- [Cu(C₃H₃N₂)₂]⁻ dissolved in water, linear, singlet, ligand bound by 2 ring N; ligand, in any protonation state: imidazole: ωB97M-V/SMD//B3LYP-D4 with no outer waters Wiberg bond order of the Cu–N(ring) bond 0.30
- the aqueous oxidation of the Si-Si bond of Si(SiH3)(PH2)(OH)-SiH3 (a cluster model of silicon with phosphorus) by HO2⁻, 3 further explicit waters, etchant at 1 mol/L, multistep oxidation: ωB97M-V/SMD//B3LYP-D4 (remark: this method missed its lab check) ΔG of the reactant complex vs. separated reactants (25 °C) -16.1 kJ mol⁻¹, ΔG_TS1 relative to the sum of the isolated reactants (Si–O bond making, T = 25 °C) 17.0 kJ mol⁻¹, free energy ΔG of the reaction intermediate referenced to infinitely separated reactants (adduct, 25 °C) -4.5 kJ mol⁻¹, free energy of the second transition state (Si–O bond forming, Si–Si and O–O bonds breaking, hydrogen transfer) with respect to the isolated reactants at 25 °C 20.2 kJ mol⁻¹, G_rel of the product complex (25 °C, reference: infinitely separated reactants) -542.0 kJ mol⁻¹
- splitting of surface-bound SiClOC(CH₃)(CHC(CH₃)(O)) into acac* and SiCl* on the Co/Si-terminated (100) facet of CoSi, acac: acetylacetonate: r2SCAN+rVV10//rev-vdW-DF2 (remark: not checked against measurements; the slab's lower magnetic state isn't used) reaction energy with each species adsorbed separately 0.42 eV
- cubic AlIr [#221], S at a vacancy trap on the Al sublattice, S coordinated by 6 Ir and 2 Al: r2SCAN (remark: the real crystal is probably full of vacancies, unlike this ideal one) lowest of the three local vibrational mode energies of S (host atoms fixed) 20 meV, second-lowest of the three local vibrational mode energies of S (host atoms fixed) 34 meV, vibrational quantum hν of S in a rigid host (stiffest of three modes) 45 meV
- product complex of the gas-phase abstraction Pt(acac)2 + OH → Pt(CH3C(O)CHC(CH2)O)(acac) + H2O, doublet; acac: acetylacetonate: ωB97M-V//ωB97X-D3(BJ) (remark: not checked against measurements) ΔH(298 K) relative to separated reactants -120.0 kJ mol⁻¹
- gaseous GeMe3(NHMe), name: trimethyl(methylamino)germane: PBE0-D3(BJ)//ωB97X-D3(BJ) (remark: not checked against measurements) vertical ionization energy 8.14 eV, IP_ad 7.52 eV
- amorphous SiO2 with 4.1 OH per nm², Cl atom (bonded to In; one of 2 alike) of intact adsorbed InCl3, coverage 0.69 per nm²: r2SCAN+rVV10 (remark: one small patch, and a learned potential made the glass; the surface is metastable, as it has a lower form) internuclear distance of the chlorine-indium bond 2.30 Å, height above the topmost non-hydrogen atom of the adsorbate-free surface 2.6 Å
- antipolar orthorhombic (Pbca) Hf0.5Zr0.5O2 with Ga on 6.25% of the cation sites and compensating vacancies on 1.56% of the O sites, clamped to the polar phase's (111) plane at 0% biaxial strain, in its own lowest orientation, one quasi-random Hf15Zr15Ga2O63 cell: r2SCAN+rVV10 (remark: not checked against measurements) relative energy (polar Pca2_1 film = 0) -4.3 meV per formula unit